Compound	Case	Theory	Remark	log₁₀ K_bind (25 °C)
the aqueous equilibrium [Cu(C3H4N2)2(H2O)4]²⁺ + C3H4N2 ⇌ [Cu(C3H4N2)3(H2O)2]²⁺ + 2 H2O	ligand, in any protonation state: imidazole	ωB97M-V/C-PCM//B3LYP-D4 with no outer waters	the same calculation in ωB97M-V/SMD missed its lab check	6.6